DFT results

We ran HSEsol on a (100) slab of ordered InP0.5Sb0.5 (No. 5) (10.9 Å thick film) (remark: doubtful: the k-mesh, or the interpolation on it, may be too coarse) and found that its ionisation energy is 5.2 eV. We ran DFT-PBEsol on a (11-20) slab of F6MnSr (No. 166) (3.6 Å thick film) and found that its ionisation energy is 7.8 eV. We ran DFT-PBEsol on a 2D form of AuInTe2 and found that its ionisation energy is 5.5 eV. We ran PBEsol+D3(BJ) on a (100) slab of ordered Mg0.2Hg0.4Zn0.4Se (No. 119) (4.2 Å thick film) and found that its ionisation energy is 5.6 eV. When the (100) surface of In2BSb3 (I-4m2) (8.5 Å film) is calculated with hybrid DFT (HSE06), the ionisation energy is 4.3 eV. When a (010) slab of ordered In0.6Ga0.4P0.8Sb0.2 (No. 8) (6.2 Å thick film) is calculated with TM, the ionisation energy is 5.2 eV. When a sheet of MnPt2Se6 (C2/m) (2 layers) is calculated with r2SCAN+rVV10, the ionisation energy is 5.5 eV. We ran LAK on a (11-20) slab of AlBN2 (No. 160) (8.5 Å thick film) and found that its ionisation energy is 5.2 eV. When the (11-20) surface of MgZn3Se3Te (R3m) (4.1 Å film) is calculated with DFT (r2SCAN), the ionisation energy is 6.0 eV. We ran optPBE-vdW on a 2D form of NbS8Sn3 (remark: doubtful: the k-points may have missed a band edge, or a crossing of bands) and found that its ionisation energy is 5.9 eV. When a (11-20) slab of AgPSr (No. 194) (4.4 Å thick film) is calculated with HISS, the ionisation energy is 3.8 eV. We ran r2SCAN+D3(BJ) on a 2D form of Ga5InSe5Te (No. 8) (2-layer stack) (remark: doubtful) and found that its ionisation energy is 5.5 eV. When neutral V(P) in a sheet of F2O6P2Zr (supercell size: 33 atoms) is calculated with r2SCAN+D3(BJ)-ATM, the ionisation energy is 6.8 eV. When a (010) slab of C4Si3Ti (No. 8) (4.7 Å thick film) is calculated with DFT (r2SCAN), the ionisation energy is 4.8 eV. We ran TASK on a sheet of CBiO3 (R-3m) (2 layers) and found that its ionisation energy is 5.5 eV. We ran DFT (r2SCAN) on a (001) slab of Na4Se4Sn (No. 114) (3.6 Å thick film) and found that its ionisation energy is 5.8 eV. We ran hybrid DFT (HSE06) on the (100) surface of CuIrS2 (P21/m) (11.8 Å film) and found that its ionisation energy is 5.9 eV. We ran hybrid DFT (HSE06) on a (11-20) slab of BiBr6CsSr (No. 149) (15.3 Å thick film) and found that its ionisation energy is 7.3 eV. We ran DFT (r2SCAN) on a (010) slab of AgF8GaNi2 (No. 65) (10.1 Å thick film) and found that its ionisation energy is 6.2 eV. When the (001) surface of Al2GeO5 (Cmcm) (14.2 Å film) is calculated with hybrid DFT (HSE06), the ionisation energy is 9.3 eV. We ran r2SCAN+D3(BJ)-ATM on a (11-20) slab of La2LuO6Sc (No. 187) (5.6 Å thick film) and found that its ionisation energy is 4.4 eV. When a (110) slab of BaOSZn (No. 29) (10.2 Å thick film) is calculated with DFT-PBEsol, the ionisation energy is 4.2 eV. We ran mTASK on a (010) slab of Mg3SeTe2 (No. 9) (13.3 Å thick film) and found that its ionisation energy is 6.1 eV. We ran MS0 on a 2D form of Br2NbS2 and found that its ionisation energy is 5.9 eV. When the (100) surface of AgBiSTe (P4/nmm) (4.7 Å film) is calculated with r2SCAN+SOC, the ionisation energy is 5.1 eV. When the (010) surface of Cd2HgSeTe2 (Cm) (6.8 Å film) is calculated with DFT (r2SCAN), the ionisation energy is 5.5 eV. When a (001) slab of FeO5Ti2 (No. 63) (10.0 Å thick film) is calculated with hybrid DFT (HSE06), the ionisation energy is 5.1 eV. When a (010) slab of MgPb3S3Se (No. 8) (8.2 Å thick film) is calculated with HISS, the ionisation energy is 5.4 eV. We ran PBEsol+D3 on a sheet of Bi2Sb4SeTe8 (Cm) (1 layer) (remark: doubtful) and found that its ionisation energy is 5.0 eV. When a (010) slab of O5TiW (No. 8) (5.7 Å thick film) is calculated with DFT (r2SCAN), the ionisation energy is 7.2 eV. We ran DFT-PBEsol on Cd(Hg) in a sheet of HgI2 (1 out of 8) and found that its ionisation energy is 6.4 eV. We ran HSE03 on a (001) slab of Lu2O5Ti (No. 63) (10.3 Å thick film) and found that its ionisation energy is 5.3 eV.